With r²SCAN+U+rVV10, we obtain for the (0001) surface of Ni2TiRe2TeO14 (P3) (remark: from the mean of two unlike faces) a semilocal IP of 9.19 eV and an electron affinity Eea calculated with a semilocal XC functional of 6.42 eV.